First-principles data

| Formula | Space group | Case | Theory | Remark | Result |
|---|---|---|---|---|---|
| niobium carbide (NbC) | Fm-3m, No. 225 | interstitial O atom, O at its most stable position, relative to O2 gas | RPBE on rescaled r²SCAN geometries | not checked against measurements; the defect's cell may have distorted, which slightly raises its energy | solution energy without ZPE correction 1.82 eV; energy of dissolution (r2SCAN ZPVE included) 1.83 eV |
| rutile TiO2 with 1 Zn for Ti and 2 F for O in 16 formula units | - | lowest arrangement found, stress-free, space group C2/m | r²SCAN+rVV10 | not checked against measurements | VBM O fraction 0.96; CBM Ti fraction 0.96 |
| a single W adatom at an A step (with a square microfacet) of Re(0001) | - | - | transition-state theory on RPBE with r²SCAN+rVV10's prefactor | the same calculation in r2SCAN+rVV10 missed its lab check on barriers; the prefactor is assumed, and may be tenfold off | push-out rate per path for descending the step at 25 °C 0.39 s⁻¹; push-out rate per path for descending the step at 100 °C 150 s⁻¹; push-out rate per path for descending the step at 250 °C 130000 s⁻¹; push-out rate per path for descending the step at 400 °C 5.4e+06 s⁻¹ |
| reaction Ni(tmeda)Cl2(g) + 8/3 SiH3CH3(g) → NiSi2(s) + tmeda(g) + 2/3 SiHCl3(g) + 4/3 C2H4(g) + 5 H2(g) | - | tmeda: tetramethylethylenediamine | RPBE//rev-vdW-DF2 | this method missed its lab check, putting depositions too far uphill | electronic energy change of the reaction, ΔE 0.31 eV; Gibbs free energy change at 200 °C for gaseous reactants and products each at 1 bar -2.63 eV; Gibbs free energy change at 300 °C for gaseous reactants and products each at 1 bar -3.13 eV; Gibbs free energy change at 400 °C for gaseous reactants and products each at 1 bar -3.65 eV |
| missing oxygen atom in amorphous In-Si oxide with an In-to-Si atomic ratio of 5:1 | - | - | HSE06 | a learned potential made the glass; not checked against measurements; the RPA puts such levels lower in energy; leaves out sites that trap nothing; some of its traps are shallow in r2SCAN, and may ionise in a larger cell | std. dev. of the charge-state transition level ε(+2/0) over sites 0.53 eV; site-to-site variation (standard deviation) of the +2/0 level, after any energetically favorable hop at each charge 0.47 eV; standard deviation over sites of the +2/0 transition level, both charges at one site 0.54 eV |
| am-In2O3 | - | O atom (bonded to 4 In; 3.26 Å from the defect) at interstitial H (charge +1; as a hydroxyl; nearest metals In at 2.6 Å, In at 2.6 Å, In at 2.6 Å, In at 2.7 Å and In at 2.8 Å) | r2SCAN | not checked against measurements; a learned potential made the glass; without the cell's charged background, about 0.2 eV higher per unit of positive charge; with the core hole its sign may differ | initial-state O 1s core-level binding energy shift relative to the O average in the defect-free film -0.09 eV; initial-state contribution to the O 1s binding energy shift, referenced to the same atom with no defect present 0.14 eV |
| substitutional Rh at the Si site 0.3 Å below the Ni/Si-terminated NiSi(111) surface | - | lattice parameters b < a < c, Rh moves off the lattice site on relaxation | RPBE on rescaled rev-vdW-DF2 geometries | the same calculation in rev-vdW-DF2 missed its lab check on pure metals; a host atom moved far off its site | substitutional formation energy E_form (Rh supplied by solid rhodium, Si removed to solid silicon) 0.49 eV; seg. energy (ref. like site at depth 4.9 Å, negative favors this site) -1.01 eV |
| gas-phase dissociative electron attachment e⁻ + GeEt4 → GeEt3⁻ + C2H5 | - | - | CCSD(T)//ωB97X-D3(BJ) | not checked against measurements | thermodynamic threshold energy at 0 K 1.99 eV |
| amorphous In-Ga-Zn oxide (In:Ga:Zn = 1:1:2) | - | O atom (neighbours Ga at 1.91 Å (which has 4 O), Ga at 1.94 Å (4 O), Zn at 1.95 Å (4 O)), defect-free, quenched sample 6, 1 eV broadening, energy scale calibrated to ZnO's measured peak | r²SCAN with a full core hole | such values missed their lab check; a learned potential made the glass | O K-edge absorption onset at a cross section of 0.25 Mb 532.48 eV; O K-edge XAS centroid (528–548 eV) 538.47 eV; O K-edge XANES peak energy (peak 1 of 4) 534.4 eV; photon energy of O K-edge absorption peak 2 of 4 536.7 eV; O K-edge absorption peak energy (3rd of 4 peaks) 538.6 eV; photon energy of the 4th of 4 absorption maxima at the oxygen K edge 542.2 eV |
| the second intermediate in the aqueous cleavage of the Si-Sb bond of SiH2(OH)-SbH2 (a cluster model of antimony-doped silicon) by F⁻ with NH4⁺ | - | 3 further explicit waters, etchant at 1 mol/L, its parts already together, associative path; at this point: with the bond broken and a new group on the center | ωB97M-V/SMD//B3LYP-D4 | - | IAO-derived charge of the silicon center 1.44 e; IAO partial charge of the leaving antimony atom -0.53 e; Si-F Wiberg bond order (new bond) 0.61 |
| Y/F co-doped SrZrO3 perovskite (1 Y replacing Zr and 1 F replacing O per 8 f.u.) | - | most favorable arrangement found, cell and ions relaxed, space group P1, referred to pseudo-cubic axes a ≤ b ≤ c | r²SCAN+rVV10 | this method missed its lab check; the cell is polar, so this may be a frozen ferroelectric's response | soft-mode frequency along the a axis 206 cm-1; frequency of the b-polarised soft phonon 216 cm-1; ω_soft (E ∥ c) 211 cm-1; Δε_soft/ε_ion along a 0.21; proportion of the ionic dielectric response along b arising from the soft phonon 0.18; fractional soft-mode contribution to ε_ion along c 0.19 |
| the reaction RhCl(CO)* → Rh(CO)* + Cl* on Rh(100) | - | - | rev-vdW-DF2 | - | breaking Rh-Cl bond distance at the TS 4.18 Å; TS imaginary mode frequency with a frozen slab (absolute value) 35 cm-1; net adsorbate charge at the transition state from Bader analysis -0.64 e; ΔZPE‡ (forward) -0.02 eV |
| ferroelectric LiNbO3 | R3c | Br on O's site | HSE06 | a lower state may be missing; the host's gap is unsure; this method missed its lab check | ε(+5/+1) − Ev 1.75 eV; Ec − ε(+5/+1) 3.38 eV |
| BaTiO3 (perovskite) | - | commensurate (001) film on LaNiO3, space group P4mm, indexed on the pseudocubic cell with a ≤ b | PBEsol | the same calculation in PBEsol on the r2SCAN+rVV10 structure missed its lab check | ε∞ along a 5.92; optical dielectric constant along the b axis 5.92; high-frequency dielectric constant along c 4.95 |
| Si3H8* → SiH3SiHSiH3* + H* on Si-terminated Mo3Si(110) with 8.9 Si/nm² preadsorbed | - | 1.35 nm² of surface per periodic cell | r²SCAN+rVV10//rev-vdW-DF2 | the same calculation in rev-vdW-DF2 missed its lab check on clean surfaces' barriers; the barrier may be too low, as DFT didn't follow the whole path | forward barrier Ea,fwd, referenced to the adsorbed reactant 0.28 eV; reverse activation energy relative to the separately adsorbed products 1.57 eV; Ea,app (from the gas-phase reactant) -0.27 eV |
| p(2×1)-O/Mo(110) (0.5 ML, threefold hollow) | - | C atom (in C11H19O2; bonded to H and 2 C) of reacted 2,2,6,6-tetramethyl-3,5-heptanedione (enol) (split into C11H19O2 (on Mo) and H (on O)), 0.55 nm⁻² coverage | r²SCAN+rVV10 | other products may be lower | d(C–H) 1.08 Å; C–C bond length 1.39 Å; vertical position with respect to the top non-H surface atom prior to adsorption 2.5 Å |
| bare (111)-oriented Ir | - | band of the bend of CH bonded to two C and Ir (mixed with the C-C stretch of CH bonded to two C and Ir; the highest in wavenumber of 5 such; 2 modes per cell) at the reacting site before the step C5H5* + H* → CpH (earlier: CpH dissociates at a bond to H), cell covering 1.0 square nanometres | PBEsol | such values missed their lab check in r2SCAN+rVV10 | intensity-weighted centroid of the harmonic frequencies 1335 cm-1 |
| H-covered GaP(001)-2×2 | - | reaction Si2H6(g) + H* → SiH3* + SiH4(g) (exchange with a surface group; the molecule's Si atom bonds to the surface group's H atom, and the rest of the molecule stays on the surface) at a surface P atom, one H on each dimer, 1.18 nm² cell | r²SCAN+rVV10 | - | outward dipole change Δμ per cell (TS − initial surface) -0.03 e Å; q_Hirshfeld(reacting P) at the TS -0.06 e; q_Hirshfeld(reacting H) at the TS -0.04 e; Δμz per cell (z outward, surface after the step minus surface before, any gaseous product removed) 0.09 e Å |
| corundum (Al2O3) | - | complex formed by a Ga substitutional on Al and an O interstitial, charge +1, spin 1/2, about C1 symmetry, nucleus: Al with 6 O at 1.80 to 2.03 Å, 2.77 Å from the atom with the most spin | DD-PBE0 on HSE06 geometries | - | aluminum-27 nuclear quadrupole coupling eQV_zz/h 4.80 MHz; net spin within the atom's Voronoi cell 0.001 electrons |
| reactant complex of the gas-phase protolysis Pt(CH3O)(CH3)(cod) + CH3OH → Pt(CH3O)2(cod) + CH4 | - | singlet; cod: 1,5-cyclooctadiene | r²SCAN-D4//ωB97X-D3(BJ) | not checked against measurements | relative enthalpy at 298 K (vs. separated reactants) -40.7 kJ/mol |
| α-cristobalite SiO2(101) with 4.9 single silanols per nm² | - | band of the O-H stretch of OH bonded to Hf and Si (one mode per cell) at the reacting site after the step O-HfCl3* + MeNH2 → O-HfCl2(NHMe)* + HCl (earlier: HfCl4 binds at O-H and loses Cl as HCl), 1.6 nm² cell | r²SCAN+rVV10 | the product may have lower forms | ⟨d⟩ of the stretching bonds 0.971 Å; longitudinal Cartesian force constant between the bonded atoms 45.7 eV/Å² |
| bare Ge(100), with buckled dimers (p(2×2)) | - | C atom (in C9H17N2Zr; bonded to 3 H and N; one of 4 alike) of the adsorbed product of the step ZrCp(NMe2)3 → Zr(C5H5)(NMe2)2* + NMe2*, coverage 0.78 per nm² | HSE06 ΔSCF on r²SCAN+rVV10 geometries | not checked against measurements; the product may have lower forms | C 1s binding energy shift with respect to C bound to 3 H and one N in gas-phase CpZr(NMe2)3 -0.21 eV |
| Zn2SiO4 in non-crystalline form | - | reaction Si-O + H2 → Si-H + H-O of one molecule with one Si-O bond, before adsorption, representative 1.6 Å Si–O bond, attacked Si with 4 O neighbours, leaving O with 1 Si + 2 Zn neighbours at 96°, 149° to the bond | r²SCAN+rVV10 | a learned potential made the glass | net atomic charge on the attacked Si (Bader) 3.21 e; Bader charge of the leaving oxygen -1.50 e |
| amorphous In-Ga-Zn oxide (In:Ga:Zn = 2:1:2) | - | Zn atom (bonded to 4 O at 1.92 to 2.06 Å), defect-free, quenched sample 5 | r2SCAN | such values missed their lab check; a learned potential made the glass | ⁶⁷Zn NQCC (C_Q) -20.2 MHz; EFG tensor asymmetry 0.46 |
| SiH2Cl2 + CH3SH → SiHCl2SCH3 + H2 (gas-phase protonolysis) | - | - | PBE0-D3(BJ)//ωB97X-D3(BJ) | - | heat of reaction ΔH at 298 K -56.3 kJ/mol |
| bare GaN(10-10) | - | ordered monolayer of the carboxylic acid C13H26O2 (R-COOH → RCOO* + H*, R = dodecyl, H* on a surface anion) | BEEF-vdW on rev-vdW-DF2 geometries | this kind of calculation missed its lab check | surface coverage that minimizes the energy per molecule (out of 2.43, 3.04 and 4.06) 3.04 molecules/nm² |
| Ga-Zn-O in the amorphous phase (Ga:Zn at. ratio 1:1) | - | O atom (neighbours Ga at 1.80 Å (which has 4 O), Ga at 1.84 Å (4 O), Zn at 1.96 Å (4 O)), defect-free, melt-quenched sample 5, broadened by 1 eV, energy scale aligned to the experimental peak of ZnO | r²SCAN with half a core hole | not checked against measurements; a learned potential made the glass | O K-edge absorption cross section at the 1st of 2 peaks 1.29 Mb; absolute height of the 2nd of 2 peaks in the oxygen K-edge absorption spectrum 0.89 Mb |
| Zr-Al compound Zr4Al3 | P6/mmm, No. 191 | random vacancies on the Zr sublattice, 6.2 per 100 lattice sites, i.e. 11% of the Zr sublattice, ferromagnetic initialization | PBEsol | many defects may have changed form on relaxing; relaxed without spin | atomic RMSD from ideal lattice sites 0.28 Å; ε₁,max over all cells, relative to the perfect crystal at equal volume, ±2 points 2.2 % |
| niobium phosphide (NbP) | I4_1md, No. 109 | freestanding 1.09 nm (112) film, 10-atomic-layer slab with inequivalent surfaces, ordered H overlayer adsorbed on the Nb-terminated top at a coverage of 3.4 atoms nm⁻², current in the [1-10] direction at 300 K | PBEsol + non-self-consistent spin-orbit coupling on rescaled r²SCAN geometries | not checked against measurements; functionals differ widely on its moments | Sharvin conductance per width GSh/W at a Fermi-level offset of -0.2 eV 1.90 G₀/nm; Sharvin conductance per width GSh/W at a Fermi-level offset of -0.1 eV 2.44 G₀/nm; Sharvin conductance per width GSh/W at a Fermi-level offset of +0.1 eV 3.56 G₀/nm; Sharvin conductance per width GSh/W at a Fermi-level offset of +0.2 eV 3.81 G₀/nm |
| In-Ga-O in the amorphous phase (In:Ga at. ratio 2:1) | - | O atom (bonded to 2 In and 1 Ga; to 3 In and 1 Ga without the defect; 3.94 Å from the defect) at interstitial H (charge -1; as a hydroxyl; nearest metals Ga at 2.5 Å, In at 2.7 Å, In at 2.8 Å, In at 3.0 Å and In at 3.1 Å) | LAK on r²SCAN geometries | such values missed their lab check; a learned potential made the glass; it may ionize in a larger cell; metals trap two of the electrons, and in HSE06 such forms are almost never as stable as charge +1; includes a lasting rearrangement of the glass | ¹⁷O quadrupolar coupling constant C_Q 4.74 MHz |
| a-InGaZnO (In:Ga:Zn = 3:1:1) | - | O atom (bonded to 2 In and 2 Zn; to 1 In and 2 Zn without the defect; 3.27 Å from the defect) at an O vacancy (charge 0; the missing O was bonded to 2 In and 2 Zn; nearest metals Zn at 1.5 Å, In at 1.9 Å, In at 2.3 Å, Zn at 2.3 Å and Zn at 3.5 Å) | r2SCAN | not checked against measurements; a learned potential made the glass; it may ionize in a larger cell; with the core hole its sign may differ | initial-state O 1s core-level binding energy shift relative to the O average in the defect-free film -0.12 eV; initial-state contribution to the O 1s binding energy shift, referenced to the same atom with no defect present 0.05 eV |
| B1 MgO | - | Re substitutional on Mg, q = -1 | HSE06 | - | Re–O distance to the 6 nearest O neighbors 2.24 Å; Re–O bond-stretching force constant (6 nearest O neighbours) 8.9 eV/Å² |